DFT results

Pt at the Cu/β-Si<sub>3</sub>N<sub>4</sub> coincidence phase boundary, (111) plane of Cu against (0001) plane of β-Si<sub>3</sub>N<sub>4</sub>, one solute atom per 0.50 nm², with Si<sub>3</sub>N<sub>4</sub> strained -0.3% and -0.3% to fit a 9:1 surface-cell match at 0° rotation
functional: r2SCAN
remark: not checked against measurements; an idealized interface, with no sites tried inside the Si3N4; the conductor would break within itself first; the fracture surfaces are metastable; includes a transfer of charge that parted faces wouldn't have
free-surface segregation energy of a solute from a substitutional site in bulk Cu to the Si<sub>3</sub>N<sub>4</sub> fracture surface (negative if bound): 1.05 eV

(111) surface of iridium with 25% of its fcc hollows occupied by oxygen in a 2×2 superstructure, F atom (in a molecule with no bond to the surface; bonded to Cl; F-Cl 1.66 Å) of intact adsorbed ClF3, coverage 0.98 × 10¹⁴ cm⁻²
functional: RPBE ΔSCF on r2SCAN+rVV10 geometries
remark: not checked against measurements; partly dissociated, with a bond stretched by over 18%; at best metastable, as a reacted form is lower; a charge-transfer final state, so the main line may lie higher
ΔE<sub>B</sub>(F 1s) vs. ClF<sub>3</sub>(g) (F bound to Cl, 1.71 Å from its heavy neighbor) after adding the work function Φ of the adsorbate-free surface: -2.94 eV

(Mg, O)-codoped rock-salt GaN with 8.33% of the cations replaced by Mg and 8.33% of the anions by O, stress-free, Ga<sub>44</sub>Mg<sub>4</sub>N<sub>44</sub>O<sub>4</sub> SQS supercell, one configuration
functional: HSE06 on r2SCAN+rVV10 geometries
remark: this method missed its lab check
computed band gap E<sub>g</sub> (counting any defect levels): 2.16 eV

Al(C2H5)2Cp adsorbed on Al/Rh-terminated RhAl(110)
functional: detailed balance with unit sticking on r2SCAN+rVV10//rev-vdW-DF2
remark: the same calculation in rev-vdW-DF2 missed its lab check on binding energies
desorption rate constant at 200 °C, log10(k/s⁻¹): -11.1
desorption rate constant at 300 °C, log10(k/s⁻¹): -5.5
desorption rate constant at 400 °C, log10(k/s⁻¹): -1.7

CaNi2Ge2 (I4/mmm)
functional: LAK
remark: not checked against measurements
product of bulk resistivity and electron mean free path for current along a, with constant mean free path: 9.05 ×10⁻¹⁶ Ω m²
ρλ along the c axis at constant λ: 11.7 ×10⁻¹⁶ Ω m²
direction-averaged ρ₀λ product (constant mean free path approximation): 9.78 ×10⁻¹⁶ Ω m²

the product complex of the gas-phase ligand exchange MoOCl3 + AlH(CH3)2 → MoH(O)Cl2 + Al(CH3)2Cl, doublet
functional: ωB97X-D3(BJ)
S<sub>rel</sub> (298 K, 1 bar, separated reactants as zero): -188.7 J/(mol K)
length of the additional Cl-Al bond between the two reactants: 2.31 Å
Mayer bond index of the additional Cl–Al bond joining the two reactants: 0.55
net charge of the first reactant fragment from Hirshfeld population analysis: 0.01 e
spin density summed over the first reactant's atoms: 0.98

W (tungsten) (Im-3m), freestanding 0.67 nm thick membrane with (110) surface orientation, made, slab of 3 atomic layers, ordered F adlayer (7 atoms/nm²) on the top surface, 300 K, transport along [001]
functional: r2SCAN
remark: not checked against measurements
G<sub>ball</sub>/W: 8.69 G₀/nm
Sharvin conductance per unit area: 1.00 ×10¹⁵ S/m²
conductance per unit cross section relative to bulk in the ballistic limit: 1.14
ratio of electrical conductivity to that of the bulk for a common constant relaxation time: 0.815
fraction of the adsorbate-free film's ballistic conductance along the same lattice direction: 0.787

gas-phase dissociation Ti(SiH3)(OMe)3⁻ → Ti(OMe)3⁻ + SiH3
functional: ωB97M-V//ωB97X-D3(BJ)
remark: not checked against measurements
ΔE<sub>diss</sub>(0 K): 2.93 eV

Al (aluminum) (Fm-3m), substitutional Au on the Al site at the (111) intrinsic stacking fault, with respect to the same site in the bulk
functional: r2SCAN (VASP)
remark: not checked against measurements
relative energy of the site with local hexagonal stacking at a distance of 1.2 Å from the middle of the fault: 0.019 eV
site energy at 3.5 Å from the fault center (cubic stacking): 0.078 eV
site energy at 5.8 Å from the fault center (cubic stacking): -0.033 eV
site energy at 10.4 Å from the fault center (cubic stacking): -0.009 eV

intermetallic IrAl (Pm-3m), cleavage fracture on (100) planes, cleaved between atomic layers 1.50 Å apart, one surface Al-terminated and the other Ir-terminated
functional: r2SCAN+rVV10 on r2SCAN geometries
remark: not checked against measurements
relaxed cleavage energy (sum over both faces, 1×1 cell): 7.11 J/m^2
sum of the unrelaxed surface energies of the two cleavage faces (γ<sub>1</sub> + γ<sub>2</sub>): 7.62 J/m^2
ideal cleavage strength (rigid separation, estimated at the opening where the r2SCAN stress peaks): 38.7 GPa

bare Ru(0001), reaction SiMe2(nBu)(NMe2) → SiMe2(nBu)* + NMe2* (SiMe2(nBu)(NMe2) = butyl(dimethylamino)dimethylsilane), 1.01 nm² cell
functional: r2SCAN+rVV10
remark: this method missed its lab check on barriers; a lower path may exist; crowded by its periodic images
reaction barrier from the adsorbed state: 1.07 eV
apparent barrier (transition state vs. separated reactants): -0.75 eV

α-PbO<sub>2</sub>-type (TiO<sub>2</sub>)_8 cell with Sc occupying 1 and P occupying 1 of the Ti positions, lowest in energy of the arrangements tried, cell shape and volume relaxed, space group P1
functional: r2SCAN+rVV10
remark: not checked against measurements; the α-PbO2-type cell is partly reconstructed; the α-PbO2-type cell's phonons weren't tested
smallest of the lattice parameters a, b and c: 4.590 Å
median of the lattice constants a, b and c: 4.801 Å
largest lattice constant: 5.570 Å
V/f.u.: 30.68 Å^3
greatest distance of any atom from its ideal site: 0.58 Å

bare monoclinic HfO2(001), surface Hf atom (bonded to 5 O, and to O of the adsorbate; 0.9 Å below the adsorbate-free surface's top heavy atom; one of 2 alike) beside reacted EtOH (split into C2H5O (on Hf) and H (on O)), coverage 0.95 per nm²
functional: r2SCAN ΔSCF on r2SCAN+rVV10 geometries
remark: its lab check passed, but had no case like this; the surface is metastable, as it has a lower form; its calibration, in a metal, may not carry over; other products may be lower; less sure for a transition metal in a compound
Hf 4f7/2 core-level binding energy (CLBE, from the surface's pre-adsorption vacuum level, aligned to one measured peak): 22.15 eV

I⁻ production from gas-phase HI by electron attachment with H atom loss
functional: PBE0-D3(BJ)//ωB97X-D3(BJ)
remark: not checked against measurements
0 K thermochemical threshold energy: -0.03 eV

gas-phase dissociative electron attachment e⁻ + SiMe3(NCO) → SiMe3⁻ + NCO
functional: PBE0-D3(BJ)//ωB97X-D3(BJ)
remark: not checked against measurements
0 K thermochemical threshold energy: 4.52 eV

monoanion [NbO(C<sub>4</sub>H<sub>4</sub>O<sub>6</sub>)(OH)<sub>2</sub>]⁻ in water solution, distorted octahedral, singlet, ligand bound by 1 alcohol OH and 2 carboxyl O, protonated at alcohol O and coordinated alcohol O; ligand, in any protonation state: L-tartrate
functional: B3LYP-D4/C-PCM with no outer waters
highest harmonic frequency: 3793 cm-1

polar dissociation of an isolated NbO(NH<sub>2</sub>)<sub>2</sub> molecule to NbO(NH<sub>2</sub>)⁺ and NH<sub>2</sub>⁻ by electron impact
functional: CCSD(T)//ωB97X-D3(BJ)
remark: not checked against measurements; some of this molecule's thresholds have a large triples correction
0 K thermochemical threshold energy: 10.66 eV

Mo((CH3)3CN)(N(CH3)2) adsorbed on Si-terminated Mo5Si3(110)
functional: r2SCAN+rVV10//rev-vdW-DF2
remark: the same calculation in rev-vdW-DF2 missed its lab check; a ligand is bound by another atom than usual
formation energy relative to Mo(s), CH<sub>4</sub>(g), NH<sub>3</sub>(g) and H<sub>2</sub>(g): 3.76 eV

LiNbO3 (R3c), LiNbO3-type structure, in hydrostatic tension
functional: RPBE
remark: past the first instability in r2SCAN
hydrostatic stress σ<sub>h</sub> (tension positive) at 4.7% average linear strain: 5.62 GPa
hydrostatic stress σ<sub>h</sub> (tension positive) at 6% average linear strain: 5.41 GPa

formation of [SiO(H<sub>2</sub>SiO<sub>4</sub>)(OH)<sub>2</sub>]²⁻ from [SiO<sub>2</sub>(OH)<sub>2</sub>]²⁻ and H<sub>4</sub>SiO<sub>4</sub> in aqueous solution with release of H<sub>2</sub>O, ligand, in any protonation state: silicate
functional: LC-ωPBE-D3(BJ)/SMD//B3LYP-D4 with no outer waters
remark: not checked against measurements, and ωB97M-V/SMD's mean absolute error on binding constants is 8.1 log units
log_10 K (25 °C): 10.5

Si(100)-(2×1), with one H on each dimer atom, reaction Si-H* + EtOH → Si-OEt* + H2 (EtOH = ethanol), 1.18 nm² cell, gas at 10 Pa
functional: transition-state theory on optB88-vdW//r2SCAN+rVV10
remark: r2SCAN+rVV10 missed its lab check on sticking probabilities; with estimated vibrations
log10(k/s⁻¹) from the adsorbed state at 250 °C: -0.8

gas-phase dissociative electron attachment e⁻ + BH2(OMe) → BH(OMe)⁻ + H
functional: B2GP-PLYP-D3(BJ)//ωB97X-D3(BJ)
remark: not checked against measurements
0 K thermochemical threshold energy: 4.38 eV

reaction InFCl(g) + e⁻ → InF(g) + Cl⁻(g)
functional: PBE0-D3(BJ)//ωB97X-D3(BJ)
remark: not checked against measurements
0 K thermochemical threshold energy: -1.72 eV

substitutional F at the O site in a-InGaZnO with In:Ga:Zn = 4:1:1, charge +1, as a fluoride ion, with F bonded to In at 2.18 Å, Zn at 2.21 Å, Ga at 2.27 Å, In at 2.42 Å
functional: r2SCAN
remark: a learned potential made the glass
highest local vibrational mode frequency of the defect (harmonic, frozen host): 355 cm-1
Bader charge of that F: -0.81 e

gas-phase silylation Ti(N(CH3)2)3Cp + SiH4 → Ti(N(CH3)2)3(SiH3) + CpH
functional: r2SCAN-D4//ωB97X-D3(BJ)
remark: not checked against measurements
enthalpy of activation at 298 K (singlet pathway, from separated reactants): 215.1 kJ mol⁻¹

polar orthorhombic ZrO<sub>2</sub> with Ge substituting for 6.25% of the cations, polar-phase (111) in-plane lattice, ε<sub>∥</sub> = 0%, this phase in its lowest-energy epitaxial orientation, single quasirandom Zr<sub>30</sub>Ge<sub>2</sub>O<sub>64</sub> supercell
functional: PBEsol
remark: not checked against measurements
minimum pseudocubic lattice parameter: 5.023 Å
middle pseudocubic lattice parameter: 5.050 Å
longest pseudocubic lattice parameter: 5.288 Å

dissociation of adsorbed SiCl<sub>2</sub>I into SiClI* and Cl* on Si-terminated NbSi<sub>2</sub>(10-12)
functional: harmonic transition-state theory on optB88-vdW//rev-vdW-DF2
remark: the same calculation in rev-vdW-DF2 missed its lab check on barriers
log10 of the rate constant of the forward reaction in s⁻¹ at 200 °C: 9.2
log10 of the rate constant of the forward reaction in s⁻¹ at 300 °C: 9.8
log10 of the rate constant of the forward reaction in s⁻¹ at 400 °C: 10.2
log10 k<sub>b</sub> (s⁻¹ per site, unit coverages) at 300 °C: 7.8

the gas-phase reaction cyclo[CH(CH2CH3)CH2CH2CH2CH2CH2] → cyclo[CH(CH2)CH2CH2CH2CH2CH2] + CH3
functional: optB88-vdW//PBE0-D3(BJ)
remark: not checked against measurements
Δ<sub>r</sub>H(298 K): 357.2 kJ mol⁻¹

clean RuAl(110), removal of one surface atom as Ru(g), in-plane supercell area: 1.00 nm2
functional: r2SCAN+rVV10
remark: not checked against measurements; an upper bound; r2SCAN+rVV10's magnetism here may be an artefact
energy required for removal at the least strongly held site found, any ligands being taken from the surface: 7.37 eV

In-Ga-Zn oxide (amorphous, 5:1:3 metal atomic ratio), O atom (neighbours In at 2.13 Å (which has 6 O), In at 2.25 Å (5 O), In at 2.28 Å (6 O), In at 2.30 Å (6 O)), pristine, quenched model 2, 1 eV broadening, energies calibrated against the measured ZnO peak
functional: r2SCAN with a full core hole
remark: such values missed their lab check; a learned potential made the glass
O K-edge absorption onset at a cross section of 0.25 Mb: 531.15 eV
intensity-weighted mean energy of the O K-edge absorption (528–548 eV): 538.36 eV
O K-edge XANES peak energy (peak 1 of 4): 532.9 eV
O K-edge NEXAFS peak energy (2nd peak out of 4): 537.1 eV
oxygen K-edge NEXAFS peak position (3rd peak out of 4): 538.8 eV
oxygen K-edge absorption peak energy (4th of 4 peaks): 545.3 eV

Ni(CH2CHCH2)Cp adsorbed on Ni(111)
functional: rev-vdW-DF2
remark: this method missed its lab check on binding energies
Gibbs free energy change on adsorption (harmonic) at 200 °C and 10 Pa: 0.16 eV
Gibbs free energy change on adsorption (harmonic) at 300 °C and 10 Pa: 0.42 eV
Gibbs free energy change on adsorption (harmonic) at 400 °C and 10 Pa: 0.67 eV

amorphous In-Ga-Zn oxide (In:Ga:Zn = 2:1:1), O atom (bonded to 1 In and 3 Zn; 3.08 Å from the defect) at interstitial H (charge -1; as H on metal; nearest metals Ga at 1.8 Å, In at 2.1 Å, Zn at 2.6 Å, Zn at 2.7 Å and In at 3.0 Å)
functional: HSE06 on r2SCAN geometries
remark: such values missed their lab check; a learned potential made the glass; usually not the lowest form at this charge; the sign means little, as η is near 1
oxygen-17 quadrupolar coupling C_Q: -3.57 MHz